Calculated properties

Within r²SCAN, NiAs-type barium monoxide(11-24) (P63/mmc, hexagonal) is found to have an E_vac − E_VBM of 3.1 eV. Experiment gives BaO (Fm-3m) an ionisation energy of 5 eV (photoemission threshold).
Within r2SCAN+rVV10, aluminum monotelluride(100) (P21/c, monoclinic) is found to have an E_vac − E_VBM of 4.9 eV.
Within r2SCAN+rVV10, the (101) surface plane of potassium neodymium chloride KNdCl4 (P4/mmm, tetragonal) (remark: 4f levels left out) is found to have an E_vac − E_VBM of 7.4 eV.
uranyl hydroxide(001) (Pbca, orthorhombic) was studied in r2SCAN+rVV10, where its E_vac − E_VBM equals 7.5 eV.
MgPdTeO6(0001) (P312, trigonal) was studied in r²SCAN, where its E_vac − E_VBM equals 8.3 eV.
vanadyl arsenate(201) (P42/mbc, tetragonal) was studied in r2SCAN+rVV10, where its E_vac − E_VBM equals 8.6 eV.
Within r2SCAN+rVV10, indium germanate(211) (Fd-3m, cubic) is found to have an E_vac − E_VBM of 6.1 eV.
Within r²SCAN, orthorhombic ferric molybdate(100) is found to have an E_vac − E_VBM of 7.9 eV.
The (111) surface plane of lutetium indium oxide LuIn3O6 (Ia-3, cubic) was studied in r²SCAN, where its E_vac − E_VBM equals 6.2 eV.
Within r²SCAN, Zn2(NH2)F3(100) (C2, monoclinic) is found to have an E_vac − E_VBM of 6.5 eV.
Within r²SCAN, alpha-gallium(III) oxide(0001) is found to have an E_vac − E_VBM of 7.0 eV.
The (001) surface of tetragonal BaO2 (I4/mmm) was studied in r2SCAN+rVV10, where its E_vac − E_VBM equals 4.6 eV.
The (001) surface of Ti2OTe2 (I4/mmm) was studied in r²SCAN, where its E_vac − E_VBM equals 5.1 eV.
The (10-14) surface plane of rubidium dysprosium telluride RbDyTe2 (R-3m, rhombohedral) was studied in r²SCAN (remark: 4f levels left out), where its E_vac − E_VBM equals 4.6 eV.
Within r²SCAN, BeAl2GeAs4(102) (I-42m, tetragonal) is found to have an E_vac − E_VBM of 5.4 eV.
Within r²SCAN, the (0001) surface of Si3Te2O12 (R-3) is found to have an E_vac − E_VBM of 7.4 eV.
Within r2SCAN+U+rVV10, the (11-1) surface plane of lutetium tungsten oxide LuWO4 (P2/c, monoclinic) is found to have an E_vac − E_VBM of 5.1 eV.
The (121) surface of NaSrCaInO4 (P2/c) was studied in r²SCAN, where its E_vac − E_VBM equals 4.5 eV.
Within r2SCAN+U+rVV10, the (10-1) surface plane of sodium iron oxide Na2Fe3O6 (C2/m, monoclinic) is found to have an E_vac − E_VBM of 4.8 eV.
aluminium tantalate(001) (I41/a, tetragonal) was studied in r²SCAN, where its E_vac − E_VBM equals 7.7 eV.
The (-113) surface of Ca4TiN4 (P-1) was studied in r²SCAN, where its E_vac − E_VBM equals 2.9 eV.
Within r2SCAN+D4, the (0001) surface of Al2Ge2Te5 (P-3m1) is found to have an E_vac − E_VBM of 4.3 eV.
silver tetrachloroaluminate(331) (Cmmm, orthorhombic) was studied in r²SCAN, where its E_vac − E_VBM equals 7.0 eV.
MgNi2(BO3)2(101) (Pnnm, orthorhombic) was studied in r2SCAN+U, where its E_vac − E_VBM equals 6.4 eV.